compound  space group  system  functional  remark  result
rhombohedral CdIn₄P₄Se  #160  p-type carriers  r²SCAN+SOC  The undoped crystal's own electrons and holes change the coefficient by 10 μV/K or more up to 10¹⁸ per cm³ at 900 K, and the second set's often at heavier doping and lower temperature too. Those values hang on the gap, and on giving electrons and holes the same relaxation time. r2SCAN usually makes a gap too narrow. HSE06 gives these bands a gap of 1.24 eV  Seebeck coefficient S at T = 600 K and doping concentration 1e+18 cm⁻³ 584 uV/K; Seebeck coefficient S at T = 600 K and doping concentration 1e+19 cm⁻³ 388 uV/K; Seebeck coefficient S at T = 600 K and doping concentration 1e+20 cm⁻³ 208 uV/K; Seebeck coefficient S at T = 600 K and doping concentration 1e+21 cm⁻³ 77 uV/K
orthorhombic K₂PdAs₂  #63  p-type carriers  HSE06+SOC  -  Seebeck coefficient S at T = 600 K and doping concentration 1e+18 cm⁻³ 733 uV/K; Seebeck coefficient S at T = 600 K and doping concentration 1e+19 cm⁻³ 535 uV/K; Seebeck coefficient S at T = 600 K and doping concentration 1e+20 cm⁻³ 336 uV/K; Seebeck coefficient S at T = 600 K and doping concentration 1e+21 cm⁻³ 138 uV/K
monoclinic Cu₂CdSiSe₂S₂  #5  electron transport  r²SCAN+SOC  -  Seebeck coefficient S at T = 600 K and doping concentration 1e+18 cm⁻³ -358 uV/K; Seebeck coefficient S at T = 600 K and doping concentration 1e+19 cm⁻³ -175 uV/K; Seebeck coefficient S at T = 600 K and doping concentration 1e+20 cm⁻³ -59 uV/K
cubic tribarium silicate  #215  p-type carriers  r²SCAN+SOC  -  Seebeck coefficient S at T = 600 K and doping concentration 1e+18 cm⁻³ 827 uV/K; Seebeck coefficient S at T = 600 K and doping concentration 1e+19 cm⁻³ 629 uV/K; Seebeck coefficient S at T = 600 K and doping concentration 1e+20 cm⁻³ 430 uV/K; Seebeck coefficient S at T = 600 K and doping concentration 1e+21 cm⁻³ 231 uV/K
stannite copper magnesium tin sulfide  -  electron transport  HSE06+SOC  -  Seebeck coefficient S at T = 600 K and doping concentration 1e+18 cm⁻³ -393 uV/K; Seebeck coefficient S at T = 600 K and doping concentration 1e+19 cm⁻³ -205 uV/K; Seebeck coefficient S at T = 600 K and doping concentration 1e+20 cm⁻³ -72 uV/K
ZrAs2  Pnma  holes  HSE06+SOC  -  Seebeck coefficient S at T = 600 K and doping concentration 1e+18 cm⁻³ -8 uV/K; Seebeck coefficient S at T = 600 K and doping concentration 1e+19 cm⁻³ -8 uV/K; Seebeck coefficient S at T = 600 K and doping concentration 1e+20 cm⁻³ -4 uV/K; Seebeck coefficient S at T = 600 K and doping concentration 1e+21 cm⁻³ 30 uV/K
triclinic BaCa₃Si₁₀O₆N₁₂  #1  electron transport  HSE06+SOC  -  Seebeck coefficient S at T = 600 K and doping concentration 1e+18 cm⁻³ -560 uV/K; Seebeck coefficient S at T = 600 K and doping concentration 1e+19 cm⁻³ -362 uV/K; Seebeck coefficient S at T = 600 K and doping concentration 1e+20 cm⁻³ -172 uV/K; Seebeck coefficient S at T = 600 K and doping concentration 1e+21 cm⁻³ -32 uV/K
Ag2InBS4  I-4  holes  HSE06+SOC  -  Seebeck coefficient S at T = 600 K and doping concentration 1e+18 cm⁻³ 706 uV/K; Seebeck coefficient S at T = 600 K and doping concentration 1e+19 cm⁻³ 508 uV/K; Seebeck coefficient S at T = 600 K and doping concentration 1e+20 cm⁻³ 314 uV/K; Seebeck coefficient S at T = 600 K and doping concentration 1e+21 cm⁻³ 148 uV/K
trigonal BaCa₂P₂  #164  p-type carriers  r²SCAN+SOC  -  Seebeck coefficient S at T = 600 K and doping concentration 1e+18 cm⁻³ 822 uV/K; Seebeck coefficient S at T = 600 K and doping concentration 1e+19 cm⁻³ 624 uV/K; Seebeck coefficient S at T = 600 K and doping concentration 1e+20 cm⁻³ 426 uV/K; Seebeck coefficient S at T = 600 K and doping concentration 1e+21 cm⁻³ 229 uV/K
Bi2S3  R-3m  holes  r²SCAN+SOC  The undoped crystal's own electrons and holes change the coefficient by 10 μV/K or more up to 10¹⁹ per cm³ at 600 K and up to 10²⁰ at 900 K, and the second set's often at heavier doping and lower temperature too. Those values, of which some even have their sign reversed, hang on the gap, and on giving electrons and holes the same relaxation time. r2SCAN usually makes a gap too narrow. HSE06 gives these bands a gap of 0.61 eV  Seebeck coefficient S at T = 600 K and doping concentration 1e+18 cm⁻³ 136 uV/K; Seebeck coefficient S at T = 600 K and doping concentration 1e+19 cm⁻³ 460 uV/K; Seebeck coefficient S at T = 600 K and doping concentration 1e+20 cm⁻³ 295 uV/K; Seebeck coefficient S at T = 600 K and doping concentration 1e+21 cm⁻³ 135 uV/K
rhombohedral sodium metathioborate  #167  p-type carriers  r²SCAN+SOC  -  Seebeck coefficient S at T = 600 K and doping concentration 1e+18 cm⁻³ 623 uV/K; Seebeck coefficient S at T = 600 K and doping concentration 1e+19 cm⁻³ 426 uV/K; Seebeck coefficient S at T = 600 K and doping concentration 1e+20 cm⁻³ 239 uV/K; Seebeck coefficient S at T = 600 K and doping concentration 1e+21 cm⁻³ 92 uV/K
Tl3TaSe4  I-43m  holes  r²SCAN+SOC  -  Seebeck coefficient S at T = 600 K and doping concentration 1e+18 cm⁻³ 738 uV/K; Seebeck coefficient S at T = 600 K and doping concentration 1e+19 cm⁻³ 539 uV/K; Seebeck coefficient S at T = 600 K and doping concentration 1e+20 cm⁻³ 342 uV/K; Seebeck coefficient S at T = 600 K and doping concentration 1e+21 cm⁻³ 152 uV/K
MgMo3S4  P-1  holes  r²SCAN+SOC  The undoped crystal's own electrons and holes change the coefficient by 10 μV/K or more up to 10¹⁸ per cm³ at 900 K, and the second set's often at heavier doping and lower temperature too. Those values hang on the gap, and on giving electrons and holes the same relaxation time. r2SCAN usually makes a gap too narrow. HSE06 gives these bands a gap of 1.89 eV  Seebeck coefficient S at T = 600 K and doping concentration 1e+18 cm⁻³ 738 uV/K; Seebeck coefficient S at T = 600 K and doping concentration 1e+19 cm⁻³ 540 uV/K; Seebeck coefficient S at T = 600 K and doping concentration 1e+20 cm⁻³ 343 uV/K; Seebeck coefficient S at T = 600 K and doping concentration 1e+21 cm⁻³ 152 uV/K
tetragonal Cu₂MgGeTe₄  #121  p-type carriers  r²SCAN+SOC  The undoped crystal's own electrons and holes change the coefficient by 10 μV/K or more up to 10¹⁸ per cm³ at 300 K, up to 10¹⁹ at 600 K and up to 10²⁰ at 900 K, and the second set's often at heavier doping and lower temperature too. Those values hang on the gap, and on giving electrons and holes the same relaxation time. r2SCAN usually makes a gap too narrow. HSE06 gives these bands a gap of 0.71 eV  Seebeck coefficient S at T = 600 K and doping concentration 1e+18 cm⁻³ 12 uV/K; Seebeck coefficient S at T = 600 K and doping concentration 1e+19 cm⁻³ 227 uV/K; Seebeck coefficient S at T = 600 K and doping concentration 1e+20 cm⁻³ 167 uV/K; Seebeck coefficient S at T = 600 K and doping concentration 1e+21 cm⁻³ 68 uV/K
trigonal magnesium alanate  #164  electron transport  HSE06+SOC  -  Seebeck coefficient S at T = 600 K and doping concentration 1e+18 cm⁻³ -623 uV/K; Seebeck coefficient S at T = 600 K and doping concentration 1e+19 cm⁻³ -425 uV/K; Seebeck coefficient S at T = 600 K and doping concentration 1e+20 cm⁻³ -231 uV/K; Seebeck coefficient S at T = 600 K and doping concentration 1e+21 cm⁻³ -76 uV/K
trigonal Mg₃Ta₆O₁₁  #164  electron transport  HSE06+SOC  -  Seebeck coefficient S at T = 600 K and doping concentration 1e+18 cm⁻³ -707 uV/K; Seebeck coefficient S at T = 600 K and doping concentration 1e+19 cm⁻³ -508 uV/K; Seebeck coefficient S at T = 600 K and doping concentration 1e+20 cm⁻³ -310 uV/K; Seebeck coefficient S at T = 600 K and doping concentration 1e+21 cm⁻³ -116 uV/K
rhombohedral AgScSeS  #160  p-type carriers  r²SCAN+SOC  -  Seebeck coefficient S at T = 600 K and doping concentration 1e+18 cm⁻³ 518 uV/K; Seebeck coefficient S at T = 600 K and doping concentration 1e+19 cm⁻³ 325 uV/K; Seebeck coefficient S at T = 600 K and doping concentration 1e+20 cm⁻³ 166 uV/K; Seebeck coefficient S at T = 600 K and doping concentration 1e+21 cm⁻³ 88 uV/K
monoclinic Ca₄O₃F₂  #12  p-type carriers  HSE06+SOC  -  Seebeck coefficient S at T = 600 K and doping concentration 1e+18 cm⁻³ 759 uV/K; Seebeck coefficient S at T = 600 K and doping concentration 1e+19 cm⁻³ 561 uV/K; Seebeck coefficient S at T = 600 K and doping concentration 1e+20 cm⁻³ 364 uV/K; Seebeck coefficient S at T = 600 K and doping concentration 1e+21 cm⁻³ 175 uV/K
orthorhombic Cs₂P₃  #69  electron transport  HSE06+SOC  -  Seebeck coefficient S at T = 600 K and doping concentration 1e+18 cm⁻³ -642 uV/K; Seebeck coefficient S at T = 600 K and doping concentration 1e+19 cm⁻³ -445 uV/K; Seebeck coefficient S at T = 600 K and doping concentration 1e+20 cm⁻³ -254 uV/K; Seebeck coefficient S at T = 600 K and doping concentration 1e+21 cm⁻³ -88 uV/K
ZrNbO4F  P2221  holes  HSE06+SOC  -  Seebeck coefficient S at T = 600 K and doping concentration 1e+18 cm⁻³ 737 uV/K; Seebeck coefficient S at T = 600 K and doping concentration 1e+19 cm⁻³ 539 uV/K; Seebeck coefficient S at T = 600 K and doping concentration 1e+20 cm⁻³ 344 uV/K; Seebeck coefficient S at T = 600 K and doping concentration 1e+21 cm⁻³ 168 uV/K
orthorhombic MgCd₂O₃  #36  electron transport  HSE06+SOC  -  Seebeck coefficient S at T = 600 K and doping concentration 1e+18 cm⁻³ -418 uV/K; Seebeck coefficient S at T = 600 K and doping concentration 1e+19 cm⁻³ -227 uV/K; Seebeck coefficient S at T = 600 K and doping concentration 1e+20 cm⁻³ -79 uV/K
orthorhombic lanthanum ditelluride  #28  electron transport  r²SCAN+SOC  The undoped crystal's own electrons and holes change the coefficient by 10 μV/K or more up to 10²⁰ per cm³ at 300 K, up to 10²⁰ at 600 K and up to 10²¹ at 900 K, and the second set's often at heavier doping and lower temperature too. Those values, of which some even have their sign reversed, hang on the overlap, and on giving electrons and holes the same relaxation time. r2SCAN can close a real gap. HSE06 gives these bands no gap  Seebeck coefficient S at T = 600 K and doping concentration 1e+18 cm⁻³ 75 uV/K; Seebeck coefficient S at T = 600 K and doping concentration 1e+19 cm⁻³ 73 uV/K; Seebeck coefficient S at T = 600 K and doping concentration 1e+20 cm⁻³ 45 uV/K; Seebeck coefficient S at T = 600 K and doping concentration 1e+21 cm⁻³ -60 uV/K
YSc(AsO4)2  I-4m2  electrons  r²SCAN+SOC  -  Seebeck coefficient S at T = 600 K and doping concentration 1e+18 cm⁻³ -570 uV/K; Seebeck coefficient S at T = 600 K and doping concentration 1e+19 cm⁻³ -376 uV/K; Seebeck coefficient S at T = 600 K and doping concentration 1e+20 cm⁻³ -207 uV/K; Seebeck coefficient S at T = 600 K and doping concentration 1e+21 cm⁻³ -87 uV/K
δ′-SrSiO3  P21/c  electrons  r²SCAN+SOC  -  Seebeck coefficient S at T = 600 K and doping concentration 1e+18 cm⁻³ -478 uV/K; Seebeck coefficient S at T = 600 K and doping concentration 1e+19 cm⁻³ -283 uV/K; Seebeck coefficient S at T = 600 K and doping concentration 1e+20 cm⁻³ -114 uV/K